Mn₃Er₂Si₅ in P4/mnc
functional: r²SCAN
total magnetization excluding 4f moments: 1.7 μB per formula unit
magnetization excluding 4f moments: 0.13 T
P(EF) in % without 4f magnetic moments: 12

NiNd₇Br₁₂ in R3̄
functional: r²SCAN+rVV10
total magnetization excluding 4f moments: 0.00 μB per formula unit

AlNiSm₃S₇ in P6₃
functional: r²SCAN
total magnetization excluding 4f moments: 0.00 μB per formula unit

PuTmK₂O₆ in Fm3̄m
functional: r²SCAN
total magnetization excluding 4f moments: 0.00 μB per formula unit

CuHo₂Ge₄O₁₂ in P1̄
functional: r²SCAN
total magnetization excluding 4f moments: 1 μB per formula unit
magnetization excluding 4f moments: 0.047 T

Re₅Er₁₂C₁₅ in P6̄2m
functional: r²SCAN
total magnetization excluding 4f moments: 0.67 μB per formula unit
magnetization excluding 4f moments: 0.016 T
P(EF) in % without 4f magnetic moments: 46

PrCo9Si4 in I4/mcm
functional: r²SCAN
total magnetization excluding 4f moments: 10.15 μB per formula unit
magnetization excluding 4f moments: 0.69 T
P(EF) in % without 4f magnetic moments: 43

NpEr₂Cs₃S₆ in C2/m
functional: r²SCAN+rVV10
total magnetization excluding 4f moments: 0.00 μB per formula unit

NaDyCu2F8 in I422
functional: r²SCAN
total magnetization excluding 4f moments: 0.00 μB per formula unit

DyMnO3 in Pnma
functional: r²SCAN+U
total magnetization excluding 4f moments: 4 μB per formula unit
magnetization excluding 4f moments: 0.82 T

TmFe6Ga6 in Immm
functional: r²SCAN
total magnetization excluding 4f moments: 13.04 μB per formula unit
magnetization excluding 4f moments: 0.83 T
P(EF) in % without 4f magnetic moments: 51

RuNd₆Br₁₀ in P1̄
functional: r²SCAN+rVV10
total magnetization excluding 4f moments: 0.00 μB per formula unit

Mn₁₂Ho₂P₇ in P6̄
functional: r²SCAN
total magnetization excluding 4f moments: 0.00 μB per formula unit

SmCrB4 in Pbam
functional: r²SCAN
total magnetization excluding 4f moments: 0.00 μB per formula unit

Fe₂SmGe₂ in I4/mmm
functional: r²SCAN
total magnetization excluding 4f moments: 5.31 μB per formula unit
magnetization excluding 4f moments: 0.72 T
P(EF) in % without 4f magnetic moments: -14

PaPm₃Cs₃S₈ in R3̄m
functional: r²SCAN+rVV10
total magnetization excluding 4f moments: 1 μB per formula unit
magnetization excluding 4f moments: 0.024 T